Simulation summary

compound; symmetry; case; functional; remark; result
the gas-phase dissociative electron attachment e⁻ + SnCl3(OEt) → SnCl2(OEt) + Cl⁻; -; -; B2GP-PLYP-D3(BJ)//ωB97X-D3(BJ); not checked against measurements; thermochemical threshold energy at 0 K 0.02 eV
monoclinic ZrO₂; -; substitutional carbon on the oxygen site (CO), charge +3, spin 1/2, on the O site with 3 Zr at a mean 2.09 Å, about C1 symmetry, nucleus: Zr with 6 O at 2.06 to 2.21 Å and 1 C at 2.33 Å, 2.33 Å from the atom with the most spin; HSE06 hybrid DFT; -; "quadrupole coupling eQVzz/h of ⁹¹Zr 39.3 MHz; field-gradient asymmetry η 0.19; net spin on the atom (in its Voronoi cell) 0.111 electrons; net s spin on the atom (in its PAW sphere) 0.010 electrons; net p spin on the atom (in its PAW sphere) 0.005 electrons; net d spin on the atom (in its PAW sphere) 0.074 electrons"
Σ3 (441)/(225)[1-10] ATGB of CsCl-type RhAl; -; -; r2SCAN meta-GGA; -; radius of the largest interstitial hole, to the nearest nucleus 2.16 Å
one O2 molecule on free-standing monolayer 1H-WSe2 with two Se vacancies, one in each face and as close as they can be; -; -; HSE06-D3(BJ) on r²SCAN+rVV10 geometries; "r2SCAN+rVV10 missed its lab check on the few such cases measured; the molecule can also react with the sheet"; adsorption energy (in its physisorption well, negative if bound) -0.159 eV
α-quartz SiO₂; P3₂21; substitutional copper on the silicon site (CuSi), charge -2, spin 1/2, about C2 symmetry, nucleus: Cu with 4 O at 1.87 to 1.93 Å, part of the defect and with the most spin; r²SCAN on HSE06 geometries; "transition-metal guests' couplings missed their lab check; much of the isotropic part may be the PAW potential's error; the orbital term is left out, and may be large"; isotropic ⁶³Cu hyperfine coupling a -191 MHz
the gas-phase dissociation AsMe2⁺ → AsMe⁺ + CH3; -; -; ωB97M-V//ωB97X-D3(BJ); not checked against measurements; dissociation energy at 0 K 3.26 eV
the aqueous equilibrium [Y(H2O)8]³⁺ + C6H4O2²⁻ ⇌ [Y(C6H4O2)(H2O)6]⁺ + 2 H2O; -; ligand, in any protonation state: catecholate; ωB97M-V/SMD//B3LYP-D4 with 12 explicit outer waters; "this method missed its lab check; the method's mean absolute error on like measurements is 1.8 log units"; "log10 of the binding constant at 25 °C 17.3; standard Gibbs energy of reaction at 25 °C -98.6 kJ/mol"
surface reaction MoO₂Cl₂(ads) + SiH₃(ads) → MoO₂Cl(ads) + SiH₃Cl(ads) on Si-terminated tetragonal MoSi₂(112); -; -; r²SCAN+rVV10//rev-vdW-DF2; "this method puts whole depositions too far uphill; the surface itself rearranges"; reaction energy (each species adsorbed separately) 0.03 eV
reaction Mo(PhEt)2* + O* → Mo(PhEt)* + cyclo[C(CH2CH3)(O)CHCHCHCHCH]* on Mo(110); -; PhEt: ethylbenzene; rev-vdW-DF2; "this method missed its lab check; the path may rise further; only an estimate, as no saddle converged"; activation barrier from the separately adsorbed reactants 1.45 eV
diamond cubic Si; Fd-3m; Ag on Si's site next to interstitial H, charge -1, spin 1/2, about Cs symmetry, nucleus: Si with 3 Si at 2.31 to 2.32 Å and 1 Ag at 2.36 Å, 4.08 Å from the atom with the most spin; HSE06 hybrid DFT; not fully relaxed; "net spin on the atom (in its Voronoi cell) 0.007 electrons; net s spin on the atom (in its PAW sphere) -0.001 electrons; net p spin on the atom (in its PAW sphere) -0.001 electrons; net d spin on the atom (in its PAW sphere) 0.003 electrons"
clean Ir(111); -; "Ge atom (in GeH3; bonded to 3 H, and to Ir of the surface) of the adsorbed product of the step GeH4 → GeH3* + H*, adsorbate coverage of 0.98 per nm²"; r²SCAN on r²SCAN+rVV10 geometries; the product may have lower forms; "Bader charge of Ge (ground state) 1.10 e; Bader charge of Ge (with the core hole, counting its charge) 0.98 e; adsorbate's gain of Bader electrons with the core hole (which overstates the charge transfer) 0.76"
product adduct in the gas-phase ligand-exchange reaction of AlH(CH₃)₂ with Zn(C₂H₅)₂ to give AlH(C₂H₅)(CH₃) and Zn(C₂H₅)(CH₃); -; total electron spin 0; ωB97M-V//ωB97X-D3(BJ); not checked against measurements; enthalpy at 298 K relative to the separated reactants -87.1 kJ/mol
c-boron nitride; -; substitutional Cu on the B site, charge -2, no free-carrier scattering; r²SCAN + T-matrix and Boltzmann transport; "this method missed its lab check on dopants that give free carriers; the defect's scattering is probably a little low"; "lattice thermal conductivity at 300 K (1e17 defects/cm³) 810 W/(m K); lattice thermal conductivity at 300 K (1e18 defects/cm³) 783 W/(m K); lattice thermal conductivity at 300 K (1e19 defects/cm³) 656 W/(m K); lattice thermal conductivity at 300 K (1e20 defects/cm³) 334 W/(m K); lattice thermal conductivity at 300 K (1e21 defects/cm³) 102 W/(m K)"
amorphous InGaZnO4; -; "O atom (bonded to 1 In, 1 Ga and 2 Zn; 3.93 Å from the defect) at an O vacancy (charge 0; the missing O was bonded to 1 In and 2 Ga; nearest metals Ga at 1.9 Å, In at 2.2 Å, Ga at 3.0 Å, In at 3.0 Å and Zn at 3.5 Å)"; r2SCAN meta-GGA; "not checked against measurements; a learned potential made the glass; includes a lasting rearrangement of the glass; with the core hole its sign may differ"; "initial-state O 1s binding-energy shift (relative to its element's mean in the defect-free film) 0.55 eV; initial-state O 1s binding-energy shift (relative to the same atom without the defect) 0.01 eV"
Cu; Fm-3m; Ni-O pair (Ni on Cu's site and interstitial O), 108-site supercell; RPBE on rescaled r²SCAN geometries; "not checked against measurements; only an order of magnitude, with no vibrational entropy"; "log10 of the equilibrium pairing constant (the pairs' concentration over the product of the lone atoms', all per host atom, in dilute solution at 100 °C) 1.5; log10 of the equilibrium pairing constant (the pairs' concentration over the product of the lone atoms', all per host atom, in dilute solution at 400 °C) 1.2"
amorphous Ga₂O₃ (a-Ga₂O₃); -; "O atom (neighbours Ga at 1.85 Å (which has 4 O), Ga at 1.89 Å (4 O), Ga at 2.05 Å (5 O); 3.57 Å from the defect) at an O vacancy (charge 0; the missing O was bonded to 2 Ga; nearest metals Ga at 1.3 Å, Ga at 1.6 Å, Ga at 3.0 Å, Ga at 3.5 Å and Ga at 3.7 Å)"; HSE06 ΔSCF on r²SCAN geometries; "not checked against measurements; a learned potential made the glass; includes a lasting rearrangement of the glass"; core-level O 1s binding-energy shift (relative to its element's mean in the defect-free film) -0.25 eV
CH₃CH₂CH₂CH adsorbate on the silicon-terminated (111) face of TiSi₂ in the C54 structure; -; -; rev-vdW-DF2; this method missed its lab check; formation energy (against CH4(g) and H2(g)) 2.60 eV
reaction in which H₂O₂ in water oxidizes the gallium–arsenic bond of the GaAs model cluster GaCl₂(H₂O)-AsH₂; -; 3 extra explicit H2O, [etchant] = 1 M, multistep oxidation pathway; r²SCAN-D4/SMD//B3LYP-D4; "this method missed its lab check; in ωB97M-V/SMD it lies below a neighboring minimum, so is no barrier from that side; includes the metal's uptake of water; the metal may hold too few waters"; Gibbs energy of the second transition state relative to the separated reactants (Ga-As breaks, 25 °C) -268.9 kJ/mol
Gd_Hf + V_O complex at the (010)-plane 180° domain wall in Pca2₁ orthorhombic HfO₂; -; opposite sign of tetragonal distortion in the two domains, no polar-layer offset, local Pbca structure, defect of charge +1 at fractional coordinates (0, 0, 0) and (0.25, -0.25, -0.25) of the paraelectric parent, 3-coordinated oxygen site, wall area 53 Å² per defect, oxygen crosses the cation plane as the wall moves; PBEsol on r²SCAN+rVV10 geometries; "not checked against measurements; the defect partly reverses its neighbours; the defect changes its form as the wall passes; a layer can be half reversed, so the wall's places are only nominal; the defect's form is only metastable; a lower path may be missing; uncorrected for its images' field, which can attract the wall"; "barrier for the wall to step through the defect (easier direction) 1.003 eV; barrier for the wall to step through the defect (harder direction) 1.204 eV; highest overall climb for the wall to pass the defect (easier direction) 1.228 eV; highest overall climb for the wall to pass the defect (harder direction) 1.421 eV"
the gas-phase reaction OsCp2 + H2O → OsCp(OH) + CpH; -; -; ωB97M-V//PBE0-D3(BJ); "not checked against measurements; the saddle lies below the separated products; the barrier from the reactants' complex may be much higher"; "activation enthalpy at 298 K (one step, from separated reactants) 226.6 kJ/mol; Gibbs energy of activation at 298 K and 1 bar (one step, from separated reactants) 265 kJ/mol; Gibbs energy of activation at 500 K and 1 bar (one step, from separated reactants) 292 kJ/mol; Gibbs energy of activation at 700 K and 1 bar (one step, from separated reactants) 319 kJ/mol"
A-type La₂O₃; -; silicon–fluorine complex (SiLa–FO), ground-state structure at each charge state q; DD-r²SCAN; not checked against measurements; "relaxation volume (charge +2, Fermi level at the valence band top) -1.1 Å³; relaxation volume (charge +2, Fermi level at the conduction band bottom) -0.2 Å³; slope of the formation energy with tensile biaxial strain in the (001) plane (charge +2, Fermi level at the valence band top) 276 meV/%; slope of the formation energy with tensile strain under uniaxial stress along [100] (charge +2, Fermi level at the valence band top, minimum over orientations) 16 meV/%; slope of the formation energy with tensile strain under uniaxial stress along [100] (charge +2, Fermi level at the valence band top, maximum over orientations) 72 meV/%"
parallel-stacked SnS₂ (top)/GaS (bottom) bilayer in the AbbA BcA configuration; -; stacking listed bottom to top, anions in uppercase, layers strained to a common in-plane lattice constant; r²SCAN+rVV10; not checked against measurements; "valence band maximum relative to the vacuum above (at 0.24 of the way from Γ to K) -6.375 eV; share of the valence band maximum on layer 1 from the bottom 93 %; share of the valence band maximum on layer 2 from the bottom 7 %; conduction band minimum relative to the vacuum above (at M) -5.101 eV; share of the conduction band minimum on layer 1 from the bottom 2 %; share of the conduction band minimum on layer 2 from the bottom 98 %"
a-SiBCN containing 8 at.% H (Si₂₈B₂₄N₅₄C₈H₁₀ cell); -; one Ar atom, migration bottleneck in a single cell, within a ring of 4 Si, 3 B and 7 N, nearest atom of the unperturbed glass 1.73 Å from the center, Ar–H the shortest contact at 2.07 Å; transition-state theory on r²SCAN+rVV10; "not checked against measurements; the glass is a bond-switching model; may hold only below about 10^5 Pa; uncertain by an order of magnitude or more; a real film may be far more permeable"; log10 of the permeability in mol/(m s Pa) (that cell's, dilute gas, 25 °C) -87.4
gaseous dimethoxydimethylsilane (SiMe2(OMe)2); -; "C atom (bonded to 3 H and O; one of 2 alike), molecule in isolation"; PBEsol ΔSCF on r²SCAN+rVV10 geometries; -; "core-level C 1s binding energy (from the vacuum level, calibrated to one measured line) 292.10 eV; core-level C 1s binding-energy shift (relative to C bonded to 4 H in gaseous CH4) 1.26 eV"